Computed values

## OH-terminated α-cristobalite SiO2(101) with 4.9 OH nm⁻² as single silanols, reaction Mg-O-H* + SiCl4 → Mg-O-SiCl3* + HCl (next cycle's ligand exchange; following O-H* + MgCp2 → O-Mg(C5H5)* + CpH and then O-Mg(C5H5)* + H2O → O-Mg(OH)* + CpH; the grafted Mg is bonded to two O and one OH of the surface), simulation cell of area 1.63 nm²
HSE06-D3(BJ)//r²SCAN+rVV10 results
remark: not checked against measurements; the starting surface has a lower form
adsorption energy prior to reaction (negative values indicate binding): -1.49 eV
reaction energy from separated reactants to separated products: -0.78 eV
reaction energy from separated reactants to separated products at the most favorable site found: -1.04 eV
ΔE (separated reactants → adsorbed products, before desorption): -1.25 eV
desorption energy E_des of the gaseous product: 0.47 eV

## Ge(100)-(2×1), with one H on each dimer atom, reaction Ge-H* + ZnEt2 → Ge-Et* + ZnHEt (ligand's swap with surface hydrogen), 1.28 nm² cell
ωB97M-V//r²SCAN+rVV10 with a CCSD(T) cluster correction results
remark: not checked against measurements
adsorption energy prior to reaction, negative for binding: -0.62 eV
reaction energy from separated reactants to separated products: -0.19 eV
reaction energy ΔE, separated reactants → adsorbed products (before desorption): -0.71 eV
E_des of the gaseous product: 0.52 eV

## otherwise Cl-terminated Si(001)-(2×1), reaction Si2Cl6(g) → Si2Cl5* + Cl* (dissociative adsorption) at the two atoms of one dimer (bare Si and bare Si), simulation cell of area 2.36 nm²
HSE06-D3(BJ)//r²SCAN+rVV10 with a ωB97M-V cluster correction results
remark: not checked against measurements
adsorption energy prior to reaction (negative values indicate binding): -0.81 eV
energy of reaction from isolated reactants to product: -2.33 eV

## hydroxylated α-Al2O3(0001) surface with 15.3 nm⁻² of bridging OH, reaction O-WF5* + H2O → O-WF4(OH)* + HF (co-reactant's ligand exchange; following O-H* + WF6 → O-WF5* + HF; the grafted W is bonded to one O of the surface), simulation cell of area 1.37 nm²
RPBE//r²SCAN+rVV10 results
remark: not checked against measurements
adsorption energy prior to reaction (negative values indicate binding): -0.28 eV
reaction energy from separated reactants to separated products at the most favorable site found: 0.20 eV

## (0001)-oriented β-Si3N4 covered by NH2 and NH species at respective areal densities of 6.0 and 6.0 per nm², etch step (*N)2(*NH)Si(OCH3) + HCl(g) → (*N)2(*NH)SiCl + CH3OH(g) (HCl replacing OCH3), in-plane cell area of 1.50 nm²
HSE06-D3(BJ)//r²SCAN+rVV10 with a ωB97M-V cluster correction results
remark: not checked against measurements; a proton is already shared or passed in the adsorbed state
pre-reaction adsorption energy (negative = favorable): -0.99 eV